DFT results

L12 ZrIr3 (111) surface (space group #221), 11.5 Å film
functional: BLYP
N(E) within ~0.2 eV of E_F: 1.012 states/eV per atom

VMnB2 (010) surface (space group #38), 4.5 Å film
functional: PBEsol
remark: doubtful
N(E) within ~0.2 eV of E_F: 0.853 states/eV per atom
electron spin polarization in an energy window around E_F: -9.43 %
highest spin moment of any atom: 2.159 μB

FeSe (space group P4/nmm), sheet, 4 layers
functional: LDA
remark: doubtful
N(E) within ~0.2 eV of E_F: 0.742 states/eV per atom

LiAlSi (001) surface (space group #129), 6.6 Å film
functional: rev-vdW-DF2
N(E) within ~0.2 eV of E_F: 0.134 states/eV per atom

MnP-type WP (space group Pnma), (001) surface, 12.5 Å film
functional: PBE
N(E) within ~0.2 eV of E_F: 0.493 states/eV per atom

TiTaC2 (space group #166)
functional: PBE
N(E) within ~0.2 eV of E_F: 0.296 states/eV per atom
⟨v_F⟩: 6.791 10⁵ m/s

Ta6C5Si, film, in (100) orientation,, about 10 Å thick ({110} on the underlying cubic axes), with Nb for the outermost Ta
functional: PBE
N(E) within ~0.2 eV of E_F: 0.412 states/eV per atom

CV2 (11-20) surface (space group #164), 7.2 Å film
functional: PBEsol
N(E) within ~0.2 eV of E_F: 0.658 states/eV per atom
electron spin polarization in an energy window around E_F: 16.70 %
highest spin moment of any atom: 0.520 μB

LaNi2SnSi (100) surface (space group #107), 6.4 Å film
functional: PBE
N(E) within ~0.2 eV of E_F: 0.818 states/eV per atom

PtNiSi2 (100) surface (space group #31), 7.0 Å film
functional: PBE
N(E) within ~0.2 eV of E_F: 0.405 states/eV per atom

InBP2 (space group #156)
functional: LDA
N(E) within ~0.2 eV of E_F: 0.107 states/eV per atom

LaRu2P2 (101) surface (space group #139), 11.3 Å film
functional: PBEsol
N(E) within ~0.2 eV of E_F: 0.656 states/eV per atom

BiRuO3 (space group R3c), (11-20) surface, 11.6 Å film
functional: r²SCAN
N(E) within ~0.2 eV of E_F: 0.594 states/eV per atom

ZrSi2-type HfSi2 (110) surface, 10.7 Å film
functional: PW91
N(E) within ~0.2 eV of E_F: 0.350 states/eV per atom

TiS2 (space group #164)
functional: LDA
remark: doubtful: the average over energy may be far from the value at the Fermi level itself, and can even change the other way
N(E) within ~0.2 eV of E_F: 0.208 states/eV per atom

FeB-type ZrSi (100) surface, 3.5 Å film
functional: PBEsol
N(E) within ~0.2 eV of E_F: 0.912 states/eV per atom